formula & symmetry & system & theory & remark & result \\
\hline
EuRu2Si2 & I4/mmm & - & DFT-HSE06 & - & density of states within about 0.4 eV of the Fermi energy 0.341 states/eV per atom; electron spin polarization in an energy window around E_F 40.77 %; maximum local spin moment 6.934 μB \\
ZnNiRhTa & No. 119 & Nb_Ta, 1 of 8 replaced & DFT-HSE06 & doubtful: the average over energy may be far from the value at the Fermi level itself, and can even change the other way & density of states within about 0.4 eV of the Fermi energy 0.302 states/eV per atom \\
HfNb3O8 & R-3m & - & DFT-PBEsol & doubtful: the average over energy may be far from the value at the Fermi level itself, and can even change the other way & density of states within about 0.4 eV of the Fermi energy 0.638 states/eV per atom \\
GeSi6C & No. 38 & Sn_Si (next to 1 C), 1 of 24 replaced & DFT-HSE06 & - & density of states within about 0.4 eV of the Fermi energy 0.056 states/eV per atom \\
Al2AgV & No. 123 & - & r²SCAN+D3(BJ)-ATM & - & density of states within about 0.4 eV of the Fermi energy 0.404 states/eV per atom \\
Ca2Pt4Ga3Al & P-4m2 & neutral Pt vacancy (site 2 of 3), 30-atom cell & DFT-r2SCAN & - & density of states within about 0.4 eV of the Fermi energy 0.431 states/eV per atom \\
BiCu3Ba2O6 & No. 123 & V_Bi^{×}, 48-atom simulation cell & TM & - & density of states within about 0.4 eV of the Fermi energy 0.616 states/eV per atom \\
ZnPd3Sr2Si4 & No. 115 & As_Si (site 2 of 3), 5% As substitution & DFT-PBEsol & - & density of states within about 0.4 eV of the Fermi energy 0.409 states/eV per atom \\
Ir7Ru & No. 225 & Pt_Ir (next to 12 Ir), 1 of 28 replaced & OFR2 & - & density of states within about 0.4 eV of the Fermi energy 0.963 states/eV per atom \\
ZrHfN2 & No. 187 & Ta_Hf, 25% Ta substitution & MVS & - & density of states within about 0.4 eV of the Fermi energy 0.277 states/eV per atom \\
SnGe & No. 8 & V_Ge^{×} (next to 1 Ge and 3 Sn), 36-atom simulation cell & DFT-HSE06 & - & density of states within about 0.4 eV of the Fermi energy 0.176 states/eV per atom \\
V3Nb5C3N5 & No. 156 & - & DFT (LDA) & - & density of states within about 0.4 eV of the Fermi energy 0.524 states/eV per atom \\